DFT results

crystal & symmetry & system & method & remark & E$_{form}$ [eV/atom] & experiment \\
\hline
Na$_2$HgF$_4$ & C2/m & - & BEEF-vdW & doubtful: it includes the strain energy of another functional's geometry & -2.2 & - \\
V$_3$WRu$_2$ & Cmmm & - & hybrid DFT (HSE06) & doubtful: it includes the strain energy of another functional's geometry & -0.3 & - \\
Pd$_6$AuSn & P$\bar{6}$m2 & - & hybrid DFT (HSE06) & - & -0.4 & - \\
tetragonal zircon bismuth vanadium tetraoxide & - & - & DFT (PBEsol) & - & -2.0 & - \\
Sc4HfRu & P4/mmm & - & PET-OMAD-S (machine-learned potential) & - & -0.2 & - \\
VRh & Cmmm & - & BEEF-vdW & doubtful: it includes the strain energy of another functional's geometry & -0.4 & - \\
MgCu2 & P63/mmc & - & hybrid DFT (HSE06) & doubtful: it includes the strain energy of another functional's geometry & -0.1 & MgCu2 (cubic, Fd-3m): formation enthalpy = -35.1 kJ/mol, or -0.121 eV/atom (298 K) \\
RuNbO$_4$ & I4$_1$md & - & hybrid DFT (HSE06) & doubtful: it includes the strain energy of another functional's geometry & -2.0 & - \\
ScNi$_5$Al$_4$ & P4/mmm & - & hybrid DFT (HSE06) & doubtful: it includes the strain energy of another functional's geometry & -0.7 & - \\
HfTa$_2$Te$_6$ & C2/m & two-dimensional crystal, 1 layer & DFT (r2SCAN) & doubtful: it includes the strain energy of another functional's geometry & -0.5 & - \\
Ag$_7$Au$_2$Cu$_6$ & R3 & - & PET-MAD-S 1.6 (machine-learned potential) & - & 0.2 & - \\
V2GaSi3 & Fdd2 & - & DFT (PBEsol) & - & -0.2 & - \\
MgPt$_2$Zn$_2$Ga$_2$ & R$\bar{3}$m & - & SevenNet-0 (machine-learned potential) & - & -0.6 & - \\
Ta$_4$NbGe & Amm2 & - & OFR2 & doubtful: it includes the strain energy of another functional's geometry & -0.1 & - \\
BaGe7As3P9 & P1 & - & DFT (r2SCAN) & - & -0.2 & - \\
ordered GeS$_{0.5}$Se$_{1.5}$ & P$\bar{1}$ & - & r2SCAN+D3(BJ) & doubtful: it includes the strain energy of another functional's geometry & -0.2 & - \\
lithium borocarbide (LiBC) & P6$_3$/mmc & - & DFT (PBEsol) & - & -0.4 & - \\
Sc3AuIn2 & P4/mmm & - & hybrid DFT (HSE06) & doubtful: it includes the strain energy of another functional's geometry & -0.6 & - \\
LaWB$_4$ & Cmmm & - & PET-OMat-S (machine-learned potential) & - & -0.4 & - \\
RuNiSi & Pnma & - & DFT (LDA) & doubtful: it includes the strain energy of another functional's geometry & -0.6 & - \\
ScCoPtGa & F$\bar{4}$3m & - & DFT (PBEsol) & - & -0.7 & - \\
Ag$_2$BiO$_3$ & Pnn2 & - & DFT (r2SCAN) & - & -0.6 & - \\
Tb$_3$Y$_2$Ru$_2$O$_{12}$ & C2/m & - & SevenNet-l3i5 (machine-learned potential) & - & -2.7 & - \\
ordered In$_{0.8}$Al$_{0.2}$N & I$\bar{4}$m2 & - & DFT (PBEsol) & - & -0.2 & - \\
FeCo$_5$Ni$_6$ & Immm & - & DFT (r2SCAN) & - & -0.1 & - \\
TiVCrMn & F$\bar{4}$3m & - & r2SCAN-L & doubtful: it includes the strain energy of another functional's geometry & -0.1 & - \\
Tl$_5$BiTe$_4$ & C2/m & - & r2SCAN+SOC & doubtful: it includes the strain energy of another functional's geometry & -0.3 & - \\
Cd$_3$Mg$_3$Se$_5$Te & Cm & - & DFT (r2SCAN) & - & -1.0 & - \\
BaCuAs & I4$_1$md & - & DFT (PBEsol) & - & -0.7 & - \\
Ti$_3$IrCo$_2$ & P4/mmm & - & DFT (PBEsol) & - & -0.6 & - \\
AgIn$_5$ & P4/mmm & - & r2SCAN+rVV10 & - & 0.0 & - \\
PdAuSn$_6$Sb$_2$ & C2 & - & DFT (PBEsol) & - & -0.2 & - \\